First-principles data

zinc-blende InP (space group F-43m), interstitial Au, charge +1, no free-carrier scattering, 1e20 defects/cm³, 300 K, relaxation-time approximation; HSE06 (partly with r2SCAN force constants) + T-matrix and Boltzmann transport (remark: the same calculation in r2SCAN missed its lab check on dopants that give free carriers; the defect's scattering is probably a little low; rough, as an atom is too loosely held to be harmonic); phonon frequency (below which 50% of the heat is carried): 0.77 THz; phonon mean free path (below which 50% of the heat is carried): 360 nm
zinc selenide (ZnSe), In on the Zn site, charge state +1, free-carrier scattering neglected, defect concentration 1 × 10²⁰ cm⁻³, T = 300 K, RTA; r2SCAN + T-matrix and Boltzmann transport (remark: this method missed its lab check on dopants that give free carriers; the defect's scattering is probably a little low); phonon frequency (below which 50% of the heat is carried): 1.3 THz; phonon mean free path (below which 50% of the heat is carried): 100 nm
rutile tin dioxide (space group P42/mnm), Cl on the O site, charge state +1, free-carrier scattering neglected, defect concentration 1 × 10²⁰ cm⁻³, T = 300 K, RTA; PBEsol (partly with r2SCAN force constants) + T-matrix and Boltzmann transport (remark: the same calculation in r2SCAN missed its lab check on dopants that give free carriers; the defect's scattering is probably a little low); phonon frequency (below which 50% of the heat is carried): 2.8 THz; phonon mean free path (below which 50% of the heat is carried): 56 nm
gallium antimonide (GaSb), N on the Sb site, BTE-RTA at 300 K, neutral defect density of 1e20 cm^-3; r2SCAN + T-matrix and Boltzmann transport (remark: this method missed its lab check); phonon frequency (below which 50% of the heat is carried): 1.0 THz; phonon mean free path (below which 50% of the heat is carried): 570 nm
zinc-blende BP (space group F-43m), interstitial Cl, charge +1, no free-carrier scattering, 1e20 defects/cm³, 300 K, relaxation-time approximation; r2SCAN + T-matrix and Boltzmann transport (remark: this method missed its lab check on dopants that give free carriers); phonon frequency (below which 50% of the heat is carried): 4.0 THz; phonon mean free path (below which 50% of the heat is carried): 490 nm
wurtzite GaN (space group P63mc), Cu on Ga's site, neutral, 2 unpaired electrons, 1e20 defects/cm³, 300 K, relaxation-time approximation; HSE06 (partly with r2SCAN force constants) + T-matrix and Boltzmann transport (remark: the same calculation in r2SCAN missed its lab check; leaves out scattering by the defect's spin or reorientation; rough, as its electronic state depends on the k-points); phonon frequency (below which 50% of the heat is carried): 2.2 THz; phonon mean free path (below which 50% of the heat is carried): 490 nm
monoclinic HfO2 (space group P21/c), interstitial Cu, charge +1, no free-carrier scattering, 1e20 defects/cm³, 300 K, relaxation-time approximation; PBEsol (partly with r2SCAN force constants) + T-matrix and Boltzmann transport (remark: the same calculation in r2SCAN missed its lab check on dopants that give free carriers; the defect's scattering is probably a little low; the host's anharmonic force constants fit less well than usual); phonon frequency (below which 50% of the heat is carried): 2.3 THz; phonon mean free path (below which 50% of the heat is carried): 37 nm
α-gallium oxide (space group R-3c), Mg on the Ga site, charge state +1, free-carrier scattering neglected, defect concentration 1 × 10²⁰ cm⁻³, T = 300 K, RTA; HSE06 (partly with r2SCAN force constants) + T-matrix and Boltzmann transport (remark: the same calculation in r2SCAN missed its lab check on dopants that give free carriers; the defect's scattering is probably a little low); phonon frequency (below which 50% of the heat is carried): 2.4 THz; phonon mean free path (below which 50% of the heat is carried): 55 nm
indium nitride (InN), vacancy on the N sublattice, charge state +1, free-carrier scattering neglected, defect concentration 1 × 10²⁰ cm⁻³, T = 300 K, RTA; PBEsol (partly with r2SCAN force constants) + T-matrix and Boltzmann transport (remark: the same calculation in r2SCAN missed its lab check on dopants that give free carriers; the defect's scattering is probably a little low; the host's gap nearly or wholly closes in this functional; a lower structure may have been missed; this charge state may not be the stable one); phonon frequency (below which 50% of the heat is carried): 1.4 THz; phonon mean free path (below which 50% of the heat is carried): 150 nm
alpha-alumina, Hf on the Al site, charge state -1, free-carrier scattering neglected, defect concentration 1 × 10²⁰ cm⁻³, T = 300 K, RTA; HSE06 (partly with r2SCAN force constants) + T-matrix and Boltzmann transport (remark: the same calculation in r2SCAN missed its lab check on dopants that give free carriers; the defect's scattering is probably a little low; may not be converged in the phonon mesh); phonon frequency (below which 50% of the heat is carried): 5.2 THz; phonon mean free path (below which 50% of the heat is carried): 24 nm
bixbyite indium oxide, Gd on the In site, C2 In site, q = 0, 1×10²⁰ defects/cm³, at 300 K within the relaxation time approximation; HSE06 (partly with r2SCAN force constants) + T-matrix and Boltzmann transport (remark: the same calculation in r2SCAN missed its lab check); phonon frequency (below which 50% of the heat is carried): 1.5 THz; phonon mean free path (below which 50% of the heat is carried): 120 nm